DFT results

According to PBEsol ΔSCF on r2SCAN+rVV10 geometries, a C atom (in C5H13O2Si; bonded to 3 H and C) of the adsorbed product of the step O-H* + Si(nPr)(OMe)3 → O-Si(nPr)(OMe)2* + MeOH on α-cristobalite SiO2(101) surface with 4.9 single silanol groups per nm² (adsorbed at an areal density of 0.61/nm²) (remark: not checked against measurements; the product may have lower forms) has a core-level C 1s binding-energy shift (relative to C bonded to 3 H and C in gaseous Si(nPr)(OMe)3) of -0.30 eV.